DFT results

* GaAlP2 [P-4m2], interstitial C: the study of a defect in DD-RSH-CAM (on r2SCAN's structures) DD-RSH-CAM donor transition level below the conduction band minimum 1.65 eV, DD-RSH-CAM acceptor transition level of the defect relative to the valence band maximum 2.01 eV, deepest defect level from the nearest band edge (DD-RSH-CAM) 0.75 eV
* Al2SbAs [P-4m2], interstitial Ag: a hydrogen-like model (on r2SCAN+rVV10's band mass) (remark: a hydrogen-like estimate) DD-RSH-CAM donor transition level below the conduction band minimum 0.02 eV, deepest defect level from the nearest band edge (DD-RSH-CAM) 0.02 eV
* 3C-silicon carbide, S interstitial (S_i): the study of a defect in DD-RSH-CAM (with r2SCAN's lattice and size correction) DD-RSH-CAM donor transition level below the conduction band minimum 1.45 eV, deepest defect level from the nearest band edge (DD-RSH-CAM) 1.01 eV
* orthorhombic Bi1 I1 In2 Se4 [Pnma], Zn interstitial (Zn_i): the study of a defect in DD-RSH-CAM (in r2SCAN+rVV10's lattice) DD-RSH-CAM donor transition level below the conduction band minimum 0.61 eV, deepest defect level from the nearest band edge (DD-RSH-CAM) 0.61 eV
* rhombohedral Ba3 Mo2 O9 [R-3c], K dopant on a Ba site (KBa): the study of a defect in DD-RSH-CAM (with r2SCAN's lattice and size correction) DD-RSH-CAM donor transition level below the conduction band minimum 4.00 eV, DD-RSH-CAM acceptor transition level of the defect relative to the valence band maximum 2.11 eV, deepest defect level from the nearest band edge (DD-RSH-CAM) 2.11 eV
* orthorhombic tin monoxide (SnO) [Pmn2_1], Zn interstitial (Zn_i): the study of a defect in DD-RSH-CAM (with r2SCAN+rVV10's lattice and size correction) DD-RSH-CAM donor transition level below the conduction band minimum 1.12 eV, deepest defect level from the nearest band edge (DD-RSH-CAM) 1.12 eV
* rhombohedral In2 Mg1 N2 [R-3m], H interstitial (H_i): a hydrogen-like model (on r2SCAN's band mass) (remark: a hydrogen-like estimate) DD-RSH-CAM donor transition level below the conduction band minimum 0.00 eV, deepest defect level from the nearest band edge (DD-RSH-CAM) 0.00 eV
* monoclinic Ag2 In2 S6 Si1 [Cc], Co interstitial (Co_i): the study of a defect in DD-RSH-CAM (with r2SCAN's lattice and size correction) DD-RSH-CAM donor transition level below the conduction band minimum 0.15 eV, deepest defect level from the nearest band edge (DD-RSH-CAM) 0.24 eV
* monoclinic Bi1 In3 S4 [Cc], Al interstitial (Al_i): a hydrogen-like model (on r2SCAN+rVV10's band mass) (remark: a hydrogen-like estimate) DD-RSH-CAM donor transition level below the conduction band minimum 0.01 eV
* cubic As4 Ga3 In1 [P-43m], P interstitial (P_i): the study of a defect in DD-RSH-CAM (with r2SCAN+rVV10's lattice and size correction) DD-RSH-CAM donor transition level below the conduction band minimum 0.01 eV, DD-RSH-CAM acceptor transition level of the defect relative to the valence band maximum 1.13 eV, deepest defect level from the nearest band edge (DD-RSH-CAM) 0.01 eV
* orthorhombic Hg2 S3 Zn1 [Cmc2_1], Hg vacancy (VHg): the study of a defect in DD-RSH-CAM (in r2SCAN's lattice) DD-RSH-CAM donor transition level below the conduction band minimum 0.68 eV, DD-RSH-CAM acceptor transition level of the defect relative to the valence band maximum 0.93 eV, deepest defect level from the nearest band edge (DD-RSH-CAM) 0.68 eV
* gallium antimonide (GaSb), In interstitial (In_i): a hydrogen-like model (on r2SCAN+rVV10's band mass) (remark: a hydrogen-like estimate) DD-RSH-CAM donor transition level below the conduction band minimum 0.00 eV, deepest defect level from the nearest band edge (DD-RSH-CAM) 0.00 eV
* Ag2CdSnTe3S [Cm], Ge on Ag's site: a hydrogen-like model (on r2SCAN+rVV10's band mass) (remark: a hydrogen-like estimate) DD-RSH-CAM donor transition level below the conduction band minimum 0.01 eV, deepest defect level from the nearest band edge (DD-RSH-CAM) 0.01 eV
* orthorhombic Cd2 Se3 Zn1 [Imm2], Na interstitial (Na_i): a hydrogen-like model (on r2SCAN+rVV10's band mass) (remark: a hydrogen-like estimate) DD-RSH-CAM donor transition level below the conduction band minimum 0.02 eV, deepest defect level from the nearest band edge (DD-RSH-CAM) 0.02 eV
* InSiTe3 [P-31m], interstitial S: the study of a defect in DD-RSH-CAM (with r2SCAN+rVV10's lattice and size correction) DD-RSH-CAM donor transition level below the conduction band minimum 0.60 eV, deepest defect level from the nearest band edge (DD-RSH-CAM) 0.47 eV
* monoclinic O9 V2 Zn4 [P2_1], Na dopant on a Zn site (Na_Zn): the study of a defect in DD-RSH-CAM (with r2SCAN's lattice and size correction) DD-RSH-CAM donor transition level below the conduction band minimum 4.92 eV, DD-RSH-CAM acceptor transition level of the defect relative to the valence band maximum 2.08 eV, deepest defect level from the nearest band edge (DD-RSH-CAM) 2.08 eV